Calculations on melilite-type Sr2MnSi2O7 with hybrid DFT (HSE06) yield a HSE06 mean altermagnetic band splitting of 0.000 eV.
Calculations on tricobalt tellurate in C2/c, monoclinic with a test of r2SCAN+U's magnetic order (no splitting calculated) (remark: not an altermagnet) yield a HSE06 mean altermagnetic band splitting of 0.000 eV.